Computed values

Task: estimate the ωB97M-V/SMD//B3LYP-D4 result for the first intermediate in the aqueous cleavage of the Si-O bond of Si(OH)3-OSi(OSiH3)3 (a cluster model of SiO2) by HF (3 further explicit waters, etchant at 1 mol/L, associative path; at this point: adduct).
Answer: Si(central)–O(leaving) Wiberg index 0.66, charge of the central Si in Knizia's intrinsic atomic orbital scheme 1.92 e, leaving O atom charge (IAO) -1.02 e and Wiberg bond index of the newly formed Si–F bond 0.49